{"formula": "ligand dissociation Ti(CH₃C(CH₃)O)* → Ti* + CH₃C(CH₃)O* on the mixed Si/Ti-terminated (0001) face of Ti₅Si₃", "xc": "harmonic transition-state theory on RPBE//rev-vdW-DF2", "decadic logarithm of the forward rate coefficient in s⁻¹ at 200 °C": 5.6, "decadic logarithm of the forward rate coefficient in s⁻¹ at 300 °C": 6.8, "decadic logarithm of the forward rate coefficient in s⁻¹ at 400 °C": 7.6}
{"formula": "the reaction SiI2OCH3* → CH3O* + SiI2* on Si-terminated HfSi(210) (axes b < c < a)", "xc": "harmonic transition-state theory on optB88-vdW//rev-vdW-DF2", "remark": "the same calculation in rev-vdW-DF2 missed its lab check on barriers", "decadic logarithm of the forward rate coefficient in s⁻¹ at 200 °C": 6.7, "decadic logarithm of the forward rate coefficient in s⁻¹ at 300 °C": 7.8, "decadic logarithm of the forward rate coefficient in s⁻¹ at 400 °C": 8.6, "log10(k_rev/s⁻¹) at 300 °C, per site at unit coverages": 5.4}
{"formula": "the reaction Ir(MeCp)(chd)* → Ir(chd)* + (MeCp)* on Ir(211)", "case": "chd: 1,3-cyclohexadiene", "xc": "harmonic transition-state theory on optB88-vdW//rev-vdW-DF2", "remark": "the same calculation in rev-vdW-DF2 missed its lab check on barriers; an adsorbate's ring lies on the surface, and has nearly left its metal", "decadic logarithm of the forward rate coefficient in s⁻¹ at 200 °C": 3.5, "decadic logarithm of the forward rate coefficient in s⁻¹ at 300 °C": 5.1, "decadic logarithm of the forward rate coefficient in s⁻¹ at 400 °C": 6.3}
{"formula": "elementary step CHNH₂* → CNH₂* + H* on the Al/Cu-terminated η2-CuAl(001) surface, with cell axes ordered b < c < a", "xc": "harmonic transition-state theory on rev-vdW-DF2", "remark": "this method missed its lab check on barriers", "decadic logarithm of the forward rate coefficient in s⁻¹ at 200 °C": -0.6, "decadic logarithm of the forward rate coefficient in s⁻¹ at 300 °C": 2.0, "decadic logarithm of the forward rate coefficient in s⁻¹ at 400 °C": 3.8, "log10(k_rev/s⁻¹) at 300 °C, per site at unit coverages": 8.9}
{"formula": "reaction MoH2Cp2* + H* → MoHCp2* + H2* on Mo(110) precovered with 11.4 H per nm²", "case": "A = 1.75 nm²", "xc": "harmonic transition-state theory on rev-vdW-DF2", "remark": "this method missed its lab check on clean surfaces' barriers; an adsorbate's ring lies on the surface, and has nearly left its metal; an adsorbed state may be short-lived; the barrier may be far too high, as the path may not begin at the reactant's lowest pose; may be too fast, as any rise to the separated fragments isn't counted", "log₁₀(k1/s⁻¹), forward step, per site with θ = 1 for each adsorbed reactant, T = 200 °C": -21.1, "log₁₀(k1/s⁻¹), forward step, per site with θ = 1 for each adsorbed reactant, T = 300 °C": -15.0, "log₁₀(k1/s⁻¹), forward step, per site with θ = 1 for each adsorbed reactant, T = 400 °C": -10.6}
{"formula": "reaction Ni(tmeda)Cl* → Ni(tmeda)* + Cl* on Ni(111)", "case": "tmeda: tetramethylethylenediamine", "xc": "harmonic transition-state theory on RPBE//rev-vdW-DF2", "decadic logarithm of the forward rate coefficient in s⁻¹ at 200 °C": 12.2, "decadic logarithm of the forward rate coefficient in s⁻¹ at 300 °C": 12.2, "decadic logarithm of the forward rate coefficient in s⁻¹ at 400 °C": 12.3, "log10(k_rev/s⁻¹) at 300 °C, per site at unit coverages": 10.2}
{"formula": "CoCl₂* dissociation into CoCl* and Cl* on Si-terminated CoSi₂(111) with 6.3 preadsorbed I atoms per nm²", "case": "A = 1.12 nm²", "xc": "harmonic transition-state theory on rev-vdW-DF2", "remark": "this method missed its lab check on clean surfaces' barriers; the layer rearranges into a lower form than its reference; the layer has a lower arrangement that the search missed; the saddle has no imaginary mode on a rigid slab; counts from the reactant's rearranged layer; the top may be too high, as its layer is in a higher form than the reactant's", "decadic logarithm of the forward rate coefficient in s⁻¹ at 200 °C": 3.5, "decadic logarithm of the forward rate coefficient in s⁻¹ at 300 °C": 5.2, "decadic logarithm of the forward rate coefficient in s⁻¹ at 400 °C": 6.4}
{"formula": "Si₂H₆* → 2 SiH₃* step on the Co/Si-terminated CoSi(100) surface at a precoverage of 3.4 CH₂CHCH₂ per nm²", "case": "A = 1.17 nm²", "xc": "harmonic transition-state theory on r2SCAN+rVV10//rev-vdW-DF2", "remark": "the same calculation in rev-vdW-DF2 missed its lab check on clean surfaces' barriers; the layer rearranges into a higher form than its reference, and a lower one may exist; an adsorbed state may be short-lived; it may split as it lands; only an estimate, as no saddle converged; the slab's lower magnetic state isn't used", "decadic logarithm of the forward rate coefficient in s⁻¹ at 200 °C": 2.0, "decadic logarithm of the forward rate coefficient in s⁻¹ at 300 °C": 3.8, "decadic logarithm of the forward rate coefficient in s⁻¹ at 400 °C": 5.2}
{"formula": "Rh(CH₂CHCH₂)(CO)₂* → Rh(CH₂CHCH)(CO)₂* + H* on Rh(100)", "xc": "harmonic transition-state theory on optB88-vdW//rev-vdW-DF2", "remark": "the same calculation in rev-vdW-DF2 missed its lab check on barriers; it probably has a faster way to split", "decadic logarithm of the forward rate coefficient in s⁻¹ at 200 °C": 10.2, "decadic logarithm of the forward rate coefficient in s⁻¹ at 300 °C": 10.7, "decadic logarithm of the forward rate coefficient in s⁻¹ at 400 °C": 11.1, "log10(k_rev/s⁻¹) at 300 °C, per site at unit coverages": 7.0, "log₁₀ of the surface reaction probability per collision from the gas phase at 300 °C": 0.0}
{"formula": "the reaction H2* + Br* → HBr* + H* on Si/Ti-terminated C54-TiSi2(131) (axes a < b < c)", "xc": "harmonic transition-state theory on optB88-vdW//rev-vdW-DF2", "remark": "the same calculation in rev-vdW-DF2 missed its lab check on barriers; DFT didn't follow the whole path", "log₁₀(k1/s⁻¹), forward step, per site with θ = 1 for each adsorbed reactant, T = 200 °C": -5.6, "log₁₀(k1/s⁻¹), forward step, per site with θ = 1 for each adsorbed reactant, T = 300 °C": -2.5, "log₁₀(k1/s⁻¹), forward step, per site with θ = 1 for each adsorbed reactant, T = 400 °C": -0.3, "log10(k_rev/s⁻¹) at 300 °C, per site at unit coverages": 12.1}
{"formula": "the reaction Ru(CH2CHCH2)2(cod)* → Ru(CH2CHCH2)(cod)* + CH2CHCH2* on Ru(0001) precovered with 7.5 CO per nm²", "case": "1.59 nm² cell, cod: 1,5-cyclooctadiene", "xc": "harmonic transition-state theory on RPBE//rev-vdW-DF2", "remark": "the barrier may be too high, as the path starts above the reactants' lowest state; the saddle has no imaginary mode on a rigid slab; a lower path may have been missed; the saddle is mainly another motion than the bond's breaking; may be too fast, as any rise to the separated fragments isn't counted; the reactant is unbound in this method, so this means little", "decadic logarithm of the forward rate coefficient in s⁻¹ at 200 °C": 13.0, "decadic logarithm of the forward rate coefficient in s⁻¹ at 300 °C": 13.1, "decadic logarithm of the forward rate coefficient in s⁻¹ at 400 °C": 13.1}
{"formula": "Al(N(CH₃)₂)2(EtCp)* → Al(N(CH₃)₂)2* + (EtCp)* over RuAl(110), Al/Ru termination", "xc": "harmonic transition-state theory on RPBE//rev-vdW-DF2", "remark": "an adsorbate's ring lies on the surface, and has nearly left its metal", "decadic logarithm of the forward rate coefficient in s⁻¹ at 200 °C": 6.6, "decadic logarithm of the forward rate coefficient in s⁻¹ at 300 °C": 7.9, "decadic logarithm of the forward rate coefficient in s⁻¹ at 400 °C": 8.8}